Simulation summary

crystal, space group, system, functional, result, experimental value
GeSeS3, C2/c, -, r²SCAN+rVV10, crystal density 3.25 g/cm3; energy relative to competing phases 44 meV/atom; cohesive energy per atom 3.39 eV per atom, -
pyrolusite (MnO2), -, -, r²SCAN+U, bulk modulus B_0 250 GPa, "bulk modulus 260 GPa (pyrolusite, isothermal)"
AuNbSe4, P63/mmc, -, r²SCAN+rVV10, maximum atomic magnetic moment μ_max 0.24 μ_B; volume magnetization μ_0M 0.00 T; absolute spin polarisation at the Fermi level 0.00 %, -
Cr3Mo2O12, "Cm, No. 8", start: r²SCAN+U, spin-polarised G0W0@r²SCAN+U, r²SCAN+U-based G₀W₀ offset of the lowest unoccupied d level above the conduction band edge 0.00 eV, -
K2LiO9Ta3, "Cmmm, No. 65", -, DFT-r2SCAN, crystal density 6.82 g/cm3; energy relative to competing phases 49 meV/atom; cohesive energy per atom 6.37 eV per atom, -
Ag4S3Zn, "P21, No. 4", -, r²SCAN+rVV10, volume 18.7 A^3/atom, -
CoIn, "P6/mmm, No. 191", -, DFT-r2SCAN, elastic shear modulus 47 GPa; E-modulus 122 GPa, -
YScVO4, Pnma, -, r²SCAN+U, net magnetization 0.00 Bohr magnetons per atom, -
In2O5Ta2, "Cmcm, No. 63", -, DFT-r2SCAN, net magnetization 0.00 Bohr magnetons per atom, -
Mn2Pd3Ti5, "R-3m, No. 166", (11-23) slab, DFT-r2SCAN, surface energy per unit area 1.79 J m-2, -
ilmenite CoMnO3, -, -, r²SCAN+U, maximum atomic magnetic moment μ_max 2.58 μ_B; volume magnetization μ_0M 0.00 T; magnetic energy difference ΔE = E_other − E_FM (lowest-energy other order) -52 meV per magnetic atom, "saturation magnetisation 0.161 T (ilmenite, 298 K)"
AsCu2LiO4, "I-42m, No. 121", -, r²SCAN+U+rVV10, volume 11.3 A^3/atom, -
Fe3Si5, "I4/mcm, No. 140", "double counting: fixed, bands: pbesol, kelvin: 600", PBEsol+DMFT at 600 K with a fixed double counting, magnetic-ion contribution to the states at the poorer edge of the DMFT gap (0 if there is no gap or a wide band sets it) 0.00 %, -
Si3BP5, P222, -, r²SCAN+rVV10, volume 16.8 A^3/atom, -
BaBi2Si, "P21, No. 4", -, DFT-r2SCAN, volume 34.4 A^3/atom, -
FeO6Rh3, "R3, No. 146", -, DFT-r2SCAN, E_form -1.07 eV per atom, -